| Compound | Space group | Theory | Result |
|---|---|---|---|
| NiHfSc2 | Cmcm | r2SCAN | nearest neighbours (Hf–Ni) 2.58 Å; nearest neighbours (Sc–Ni) 2.63 Å |
| B8 AlP | - | r2SCAN | field gradient Vzz (Al) 0.05 ×10²¹ V/m²; field gradient's asymmetry (Al) 0.00; quadrupole coupling size (Al) 0.170 MHz; highest NQR line (Al) 0.051 MHz; field gradient Vzz (P) 0.49 ×10²¹ V/m²; field gradient's asymmetry (P) 0.00 |
| AlPd5Sc2 | Pbam | r2SCAN | field gradient Vzz (Sc) -0.45 ×10²¹ V/m²; field gradient's asymmetry (Sc) 0.33; quadrupole coupling size (Sc) 2.41 MHz; highest NQR line (Sc) 0.511 MHz; field gradient Vzz (Al) -1.52 ×10²¹ V/m²; field gradient's asymmetry (Al) 0.74 |
| HgCu2GeTe3S | Cm | r2SCAN+rVV10 | reflectance (450 nm) 33 %; reflectance (550 nm) 32 %; reflectance (633 nm) 33 %; reflectance (650 nm) 34 % |
| Hf2ON2 | P1 | r2SCAN | elastic constant (C44) 112 GPa; elastic constant (C55) 106 GPa; elastic constant (C66) 105 GPa; elastic constant (C14) 0.1 GPa; elastic constant (C15) 0.7 GPa; elastic constant (C16) -0.2 GPa |
| CuLi2At3 | Cc | r2SCAN+rVV10 | energy of formation -0.7 eV/atom |
| AmRb2Te3O12 | R-3m | r2SCAN shifted to the HSE06 gap | refractive index at long wavelengths 1.83; electronic permittivity 3.35; refractive index at 589 nm 1.87; birefringence at long wavelengths 0.083; birefringence at 589 nm 0.106; Abbe number 24 |
| RuLu | Pm-3m | r2SCAN | states at the Fermi level per eV per atom of its element (Lu 5d) 0.42; states at the Fermi level per eV per atom of its element (Lu 4f) 0.018; states at the Fermi level per eV per atom of its element (Ru 4d) 0.93 |
| Ga2Ni4Y2Ba | C2/m | r2SCAN | elastic constant (C46) 9.6 GPa |
| CrK2OF5 | Cmcm | r2SCAN with spin–orbit coupling | orbital moments (spins along a, Cr) -0.013 μB; orbital moments (spins along c, Cr) -0.013 μB |
| Y2PbI2 | P-3m1 | r2SCAN+rVV10 | field gradient Vzz (Pb) 0.93 ×10²¹ V/m²; field gradient's asymmetry (Pb) 0.00; field gradient Vzz (Y) 0.48 ×10²¹ V/m²; field gradient's asymmetry (Y) 0.00; field gradient Vzz (I) -3.00 ×10²¹ V/m²; field gradient's asymmetry (I) 0.00 |
| Pd3Mg2Si | Cmmm | r2SCAN | volume 15 Å³/atom |
| Cr2VGe | P4_2/mmc | r2SCAN | electrons per atom (filled shells, Ge 4p) 3.2; band centre from the Fermi level (filled shells, Ge 4p) -4.13 eV |
| PtPdCaSi2 | I-4m2 | r2SCAN | bulk modulus 122 GPa |
| Hf3TaNi2 | Fmm2 | r2SCAN | states at Fermi level with spin-orbit coupling 0.77 per eV per atom; cohesive energy with spin-orbit coupling 6.08 eV/atom |
| InTlNaCl6 | P-31c | r2SCAN+rVV10 | field gradient Vzz (Na) 0.063 ×10²¹ V/m²; field gradient's asymmetry (Na) 0.00; quadrupole coupling size (Na) 0.158 MHz; highest NQR line (Na) 0.079 MHz; field gradient Vzz (Tl) 5.84 ×10²¹ V/m²; field gradient's asymmetry (Tl) 0.00 |